First-principles data

Compound; Case; Functional; Shortest distance from the molecule's O to the surface's Mo [Å]; Height of the precursor's Mo above the undisturbed layer's top heavy atom [Å]; Net Bader charge of the adsorbed molecule [e]
bare Mo(110); "Mo(CO)6 adsorbed on a full inhibitor layer of bis(dimethylamino)dimethylsilane (bound by SiMe2(NMe2)2 → SiC6H17N2* + ½ H2; 2.0 per nm²), less one molecule per cell,, 1.54 nm² cell"; r2SCAN+rVV10; 2.24; 0.6; -0.35